Simulation summary

Compound & Space group & System & Theory & Remark & Result \\
\hline
Cs5HBr4 & C2/m & - & r2SCAN+D3(BJ)-ATM+SOC & doubtful: it includes the strain energy of another functional's geometry & heat of formation -1.78 eV atom⁻¹ \\
Al4AsS3 & I4/mmm & +2.4% uniaxial strain along [001] & TM & - & density of electronic states g(E) within roughly 0.2 eV on either side of the Fermi level 0.325 states/eV per atom; E(ε) − E(0) 3.670 meV per atom; applied uniaxial stress (σ > 0 for tension) 2.853 GPa \\
ordered Rb$_{0.5}$Na$_{0.5}$ZnAs & P$\bar{3}$m1 & in the unit cell of RbNaZn$_{2}$P$_{2}$ & r2SCANh & - & calculated bandgap energy 1.52 eV \\
CsAu2RhCl6 & R-3 & at 6 GPa & DFT-r2SCAN & - & atomic volume 23.5 A^3/atom \\
MoIr7 & Fm-3m & - & rSCAN & - & heat of formation -0.13 eV atom⁻¹ \\
F6 Ga1 In1 Mn1 & P312 & +3% (0001) biaxial strain & PET-OMat-S (machine-learned potential) & - & E(ε) − E(0) 8.448 meV per atom; mean in-plane stress σ$_{∥}$ (positive = tensile) 2.607 GPa \\
GaAl2P3 & Imm2 & -2% uniaxial strain along [100] & DFT-r2SCAN & - & atomic volume 20.2 A^3/atom \\
ordered Cd$_{0.25}$Hg$_{0.75}$Te$_{0.25}$Se$_{0.75}$ & Cm & - & DFT-PBEsol & - & heat of formation -0.27 eV atom⁻¹ \\
Ta4PdPt5 & Amm2 & - & DFT-PBEsol & - & polycrystalline longitudinal elastic wave velocity v$_{l}$ 4.610 km s⁻¹; polycrystalline shear wave velocity 2.423 km s⁻¹; Debye temperature from elastic constants 322.1 K \\
Na2CuBi & Cmcm & - & DFT-r2SCAN & - & atomic volume 25.6 A^3/atom \\
Al7 Ru1 & P$\bar{1}$ & - & PET-OMAD-S (machine-learned potential) & without LO-TO splitting & top zone-centre optical mode 385 cm^-1 \\
Cr1 Mo2 W1 & F$\bar{4}$3m & - & DFT-PBEsol & - & K$_{0}$ 287 GPa \\
Cu1 Ni1 Ru1 & I4mm & - & r2SCAN+rVV10 & - & density of electronic states g(E) within roughly 0.2 eV on either side of the Fermi level 1.174 states/eV per atom; ⟨v$_{F}$⟩ 2.965 10⁵ m/s; ħω_p (directional average) 5.559 eV; Drude ħω_p (ab-plane component) 5.929 eV; intraband plasma energy for polarisation parallel to the c axis 4.734 eV; direction-averaged ρλ 6.177 10⁻¹⁶ Ω m² \\
Mn3 Nb2 Sc1 & P4/mmm & under 2 GPa & DFT-HSE06 & doubtful: the run may have ended in a false, metastable or unconverged electronic or spin state; without LO-TO splitting & top zone-centre optical mode 300 cm^-1 \\
Bi1 O6 Sb1 Sn1 Sr1 & R3 & - & B1WC & doubtful: it includes the strain energy of another functional's geometry & formation energy referenced to the R3 phases of SrBi$_{2}$SnO$_{6}$ and SrSb$_{2}$SnO$_{6}$ 32.58 meV per atom \\
Ag2HgHfSTe3 & Cm & - & DFT-r2SCAN & - & average electron effective mass 0.35 mₑ \\
Al1 Ga1 In1 Sb3 & Cc & - & DFT (LDA) & - & average electron effective mass 0.03 mₑ \\
Al2 Fe1 Rh1 & P4/mmm & - & TPSS & - & calculated bandgap energy 0.00 eV \\
Ag1 Cd1 & P4/nmm & - & DFT-r2SCAN & - & resistivity–mean free path product in the basal plane 9.012 10⁻¹⁶ Ω m²; c-axis resistivity scaling figure of merit (ρ$_{0λ}$) 10.64 10⁻¹⁶ Ω m² \\
Li1 Pb1 Rh1 Zr1 & F$\bar{4}$3m & - & DFT-r2SCAN & - & cell length a 6.524 Å; density 9.765 g/cm3; mean distance to the closest neighbouring atom 2.825 Å \\
Al3 Au4 Zn1 & P4/mmm & - & DFT-HSE06 & - & density of electronic states g(E) within roughly 0.2 eV on either side of the Fermi level 0.218 states/eV per atom \\
Cs2AgF3 & Immm & - & DFT-r2SCAN & - & atomic volume 22.3 A^3/atom \\
Ag2 Cd1 S1 Se3 Si1 & Cm & +2% (001) biaxial strain & DFT-HSE06 & - & calculated bandgap energy 1.40 eV \\
Al4 As1 N3 & Cm & - & optB88-vdW & - & density of electronic states g(E) within roughly 0.2 eV on either side of the Fermi level 0.045 states/eV per atom \\
C1 Sn3 & P$\bar{3}$m1 & - & PET-OMAD-S (machine-learned potential) & without LO-TO splitting & top zone-centre optical mode 559 cm^-1 \\
Cr2ZnB & P63/mmc & - & DFT-HSE06 & - & atomic volume 11.2 A^3/atom \\
ordered Rb$_{0.8}$Na$_{0.2}$H & R$\bar{3}$m & - & r2SCAN-L & doubtful & average electron effective mass 0.52 mₑ \\
Al1 Ba1 Ga1 Se4 & P4/nbm & - & PET-MAD-S 1.6 (machine-learned potential) & - & heat of formation -1.41 eV atom⁻¹ \\
Cu1 Eu2 P2 Pd1 & P$\bar{6}$m2 & - & DFT-PBEsol & - & polycrystalline shear wave velocity 2.535 km s⁻¹; Debye temperature from elastic constants 313.7 K \\
ordered Mg$_{0.5}$Cd$_{0.5}$S$_{0.25}$Te$_{0.75}$ & Cm & - & DFT-r2SCAN & - & average electron effective mass 0.18 mₑ \\
Al8 Co1 Ti2 & P4/mmm & - & OFR2 & - & atomic volume 15.1 A^3/atom \\
LiLuNiSn & F-43m & - & DFT-PBEsol & - & average electron effective mass 0.71 mₑ \\